Computed values

compound; symmetry; system; method; remark; result
reaction 3 RhF6(g) + 17/4 Si2H6(g) → Rh3Si4(s) + 9/2 SiF4(g) + 51/4 H2(g); -; -; RPBE//rev-vdW-DF2; this method missed its lab check, putting depositions too far uphill; "reaction energy (electronic) -48.23 eV; reaction free energy at 200 °C with each gas at 1 bar -53.29 eV; reaction free energy at 300 °C with each gas at 1 bar -54.25 eV; reaction free energy at 400 °C with each gas at 1 bar -55.23 eV"
a single Rh adatom at a close-packed step of W(110); -; -; r²SCAN+rVV10; the slab's magnetism may be an artefact; "minimum W distance at the step's foot 2.47 angstrom; Bader charge at the step's foot -0.70 e; absolute Hirshfeld spin moment at the foot of the step 0.01 μB"
hexagonal niobium(III) nitride; No. 187; vacancy-mediated migration of Cu, on N's site, paired with a vacancy of N; DFT-r2SCAN; not checked against measurements; impurity–vacancy binding energy (positive if attractive) 0.64 eV
gas-phase dissociative ionization e⁻ + Ru(allyl)I → Ru(allyl)⁺ + I + 2 e⁻; -; -; CCSD(T)//ωB97X-D3(BJ); not checked against measurements; thermochemical threshold at 0 K 9.60 eV
adsorbate-free β-Ga2O3(010); -; reaction Ga* + 3 Hacnac(g) → Ga vacancy holding 3 H + Ga(acnac)3(g) (acnac = 4-iminopent-2-en-2-olate) at a top Ga atom (originally bonded to 3 O), 1.37 nm² cell; r²SCAN+rVV10; "this method missed its lab check on which materials etch; the surface is metastable, as it has a lower form"; overall reaction energy, normalized per atom removed -3.58 eV
rhombohedral aluminum(III) oxide; No. 167; brittle cleavage parallel to the (10-10) crystallographic plane, corundum-type structure, cut between atomic planes 1.15 Å apart, with O outermost on both sides; DFT-r2SCAN; "not checked against measurements; may depend on the slab's thickness"; Griffith work of fracture after relaxation in a 1×1 in-plane cell (both fracture surfaces together) 4.93 J m⁻²
clean Si0.75Ge0.25(001)-2×1; -; band of the antisymmetric Ge-H stretch of GeH3 bonded to Si (one mode per cell) at the reacting site after the step GeH4(g) → GeH3* + H* (at the two atoms of one dimer (bare Si and bare Si)), 2.4 nm² cell; DFT-PBEsol; the product may have lower forms; harmonic frequency 2091 1/cm
single Ir atom adsorbed on Mo(211); -; -; r²SCAN+rVV10; "this method missed its lab check on barriers; the program warned about an electronic state; the slab's magnetism may be an artefact"; "adatom migration barrier for hopping in the most favourable direction 0.631 eV; surface migration energy by the hopping mechanism, second easiest direction 1.720 eV; exchange-mechanism migration barrier of the adatom at the surface 1.394 eV"
N_O in amorphous In-Ga-Zn-O (In:Ga:Zn = 1:3:2); -; at an O site originally bonded to Ga at 1.79 Å, Zn at 1.94 Å, Zn at 2.10 Å, In at 2.41 Å; DFT-r2SCAN; "a learned potential made the glass; not checked against measurements, and a related check on crystals missed; the RPA puts such levels lower in energy; one site in one model; includes a lasting rearrangement of the glass"; (+/-) level's depth below the conduction band minimum 0.70 eV
an isolated pair of neutral Li and Ca atoms; -; lowest electronic state found, relative to the separate atoms; scalar-relativistic Hartree-Fock; not checked against measurements; "potential energy of interaction with the atoms 0.3 Å apart 676.4 eV; potential energy of interaction with the atoms 0.35 Å apart 474.4 eV; potential energy of interaction with the atoms 0.4 Å apart 341.7 eV; potential energy of interaction with the atoms 0.45 Å apart 253.1 eV; potential energy of interaction with the atoms 0.5 Å apart 192.9 eV; potential energy of interaction with the atoms 0.6 Å apart 121.5 eV"
rhombohedral Sr-Ag compound Sr3Ag2; No. 148; r2SCAN structure; PBEsol + Boltzmann transport with a constant mean free path; the same calculation in r2SCAN missed its lab check; "apparent carrier concentration from the magnitude of the mean Hall coefficient at 295 K 44.8 ×10²² cm⁻³; Hall mobility per nanometre of carrier mean free path (T = 295 K) 0.0439 cm²/Vs"
clean ruthenium (0001) surface; -; "reaction CoCp(CO)2 → Co(C5H5)(CO)* + CO* (CoCp(CO)2 = dicarbonyl(cyclopentadienyl)cobalt) at a full inhibitor layer of bis(dimethylamino)dimethylsilane (bound by SiMe2(NMe2)2 → SiC6H17N2* + ½ H2; 1.9 per nm²), less one molecule per cell,, 1.57 nm² cell, gas at 10 Pa"; transition-state theory on rev-vdW-DF2//r²SCAN+rVV10; "not checked against measurements; from a constrained structure, not a true saddle; the product can fall back, so it assumes a further step that takes 1 s; with estimated vibrations"; "log10 of the net turnover frequency in s⁻¹ at 150 °C, neglecting competing reactions 4.2; log10 of the net turnover frequency in s⁻¹ at 250 °C, neglecting competing reactions 3.9; log10 of the net turnover frequency in s⁻¹ at 350 °C, neglecting competing reactions 3.5"
α-cristobalite SiO2(101) with 4.9 single silanols per nm²; -; "surface O atom (bonded to H and Si, and to Al of the adsorbate; donating an H bond to O; level with the adsorbate-free surface's top heavy atom) beside the adsorbed product of the step O-AlMe(OiPr)* + O3 → O-Al(OiPr)(OOOMe)* (earlier: AlMe2(OiPr) monomer binds at O-H and loses Me as CH4), coverage 0.61 per nm²"; PBEsol ΔSCF on r²SCAN+rVV10 geometries; "its lab check passed, but had no case like this; the product may have lower forms"; "O 1s BE (vs. E_vac of the adsorbate-free surface, one-point calibration to experiment) 539.53 eV; O 1s binding energy shift relative to the substrate peak 1.59 eV"
gaseous FeBr2(CO)4; -; name: dibromotetracarbonyliron; ωB97M-V//ωB97X-D3(BJ); -; "cation energy change on optimisation from the neutral molecule's geometry -0.43 eV; energy of the relaxed anion relative to the anion at the neutral geometry -0.66 eV"
F on O's site in amorphous In-Zn oxide (In:Zn = 5:1); -; at an O site originally bonded to Zn at 2.07 Å, In at 2.16 Å, In at 2.19 Å, In at 2.33 Å; DFT-HSE06; "a learned potential made the glass; not checked against measurements; one site in one model"; "energy of the oxygen vacancy filling reaction with half a molecule of F2 (defect charge 0 unfilled and +1 filled, Fermi level at the conduction band minimum, negative if favoured) -5.05 eV; energy of the oxygen vacancy filling reaction with half a molecule of F2 (defect charge +2 unfilled and +1 filled, Fermi level at the conduction band minimum, negative if favoured) -3.31 eV"
elemental silicon; No. 227; ordered alloy formed by replacing 1 out of every 32 Si atoms with C, neutral Si31C cell of symmetry I-43m, in shear on (111) along [11-2], other stresses relaxed; DFT-r2SCAN; "not checked against measurements; earlier instabilities weren't tested"; "theoretical shear strength at the first true-stress peak 9.24 GPa; γ_eng at τ_peak 31.5 %; change in ideal shear strength relative to the pure host -2.3 %"
hexagonal cobalt metal; No. 194; under a constant hydrostatic pressure of 8 GPa, in tension along [2-1-10], other stresses relaxed, stress and strain counted from the hydrostatic state; RPBE; -; true tensile stress at 10% strain 9.61 GPa
electron-attachment-induced fragmentation of vapor-phase RuBr(CO)3 into Ru(CO)3⁻ and neutral Br; -; -; r²SCAN-D4//ωB97X-D3(BJ); not checked against measurements; thermochemical threshold at 0 K 1.03 eV
monoclinic HfO2; P21/c; interstitial H next to interstitial N, net spin 1 μB at charge +3 and 0 μB at charge +2, in a metastable form at charge +2; DFT-HSE06; "the pair isn't bound at some charges; such values missed their lab check"; PL band width W(0 K) for electron capture by the +3 state 0.48 eV
180°-twisted HfS2 bilayer with AbC AcB stacking; -; under a vertical pressure of 4 GPa, sites lettered from the bottom, anions in capitals; optB86b-vdW; not checked against measurements; "electrostatic potential jump from the vacuum below to the vacuum above 42.7 mV; interlayer C-mode frequency (rigid-layer approximation) 22.2 1/cm; wavenumber of the rigid-layer breathing mode 52.1 1/cm; mean on-site electrostatic potential of the top layer with respect to that of the bottom layer 29.4 mV"
InP; F-43m; Sb on In's site at the intrinsic stacking fault on (111), charge 0; HSE06 on r²SCAN geometries (VASP); not checked against measurements; segregation energy at the site closest to the fault plane (negative = bound) -0.097 eV
InGaZnO4; P2/m; P on O's site, with its cations ordered, on the O site with 3 In + 1 Zn neighbours at a mean 2.12 Å, net spin 1 μB at charge +4 and 0 μB at charge +3; HISS; "it has rearranged away from the named sites; one charge is never the lowest (negative U); an unsure charge correction; this method missed its lab check"; "(4+/3+) level relative to the valence band maximum 2.57 eV; (4+/3+) level's depth below the conduction band minimum 1.48 eV"
Ge–Kr pair (neutral atoms, isolated); -; lowest electronic state found; scalar-relativistic r²SCAN; -; "HOMO eigenvalue at an interatomic distance of 2 Å -3.90 eV; HOMO eigenvalue at an interatomic distance of 2.2 Å -4.04 eV; HOMO eigenvalue at an interatomic distance of 2.4 Å -4.16 eV; HOMO eigenvalue at an interatomic distance of 2.6 Å -4.28 eV; HOMO eigenvalue at an interatomic distance of 2.8 Å -4.38 eV"
(benzene)(1,3-cyclohexadiene)ruthenium adsorbed on bare RuO2(110); -; coverage 0.85 per nm², reacted: 1 of its C on 1 O, rearranged, and in the adsorbate 1 C-H bond opened and 1 Ru-H bond formed; rev-vdW-DF2; "the same calculation in r2SCAN+rVV10 missed its lab check; other products may be lower"; reactive adsorption energy E_ads vs. gas-phase adsorbate (more negative = stronger binding) -1.60 eV